DFT results

r2SCAN+rVV10 predicts that SrBi2Te4 in R-3m has a heat of formation of -0.74 eV atom⁻¹. r2SCAN+rVV10 gives Na3B3O4(OH)4 in Cc a heat of formation of -2.02 eV atom⁻¹. PBE predicts that B2 CoBe has a heat of formation of -0.30 eV atom⁻¹. r2SCAN predicts that YCd2As in P4/mmm has a heat of formation of -0.78 eV atom⁻¹. PBE gives VCrGeC in P63mc a heat of formation of -0.28 eV atom⁻¹. PBE gives B2 PrHg a heat of formation of -0.49 eV atom⁻¹. r2SCAN predicts that CsCu3Se3 in Pm-3n has a heat of formation of -0.55 eV atom⁻¹. r2SCANh predicts that MgHfO3 in R-3 has a heat of formation of -3.44 eV atom⁻¹. PBE predicts that Cs2CuNbSe4 in Fddd has a heat of formation of -1.00 eV atom⁻¹. r2SCAN gives Li2ZnSiS4 in I-4 a heat of formation of -1.18 eV atom⁻¹. r2SCAN+rVV10 predicts that BiAu3I6 in R3 has a heat of formation of -0.19 eV atom⁻¹. r2SCAN+U predicts that FeF3 in P4/mbm has a heat of formation of -2.63 eV atom⁻¹. In experiments on FeF3 (R-3c), the formation enthalpy is -1042 kJ/mol (298 K). r2SCAN+rVV10 predicts that La3O2NBr2 in P3m1 has a heat of formation of -2.77 eV atom⁻¹. r2SCAN gives CoSbS in P213 a heat of formation of -0.35 eV atom⁻¹. r2SCAN predicts that RbSnCl3 in R3m has a heat of formation of -1.57 eV atom⁻¹. r2SCAN+U predicts that MnB2O4 in Pc has a heat of formation of -2.47 eV atom⁻¹.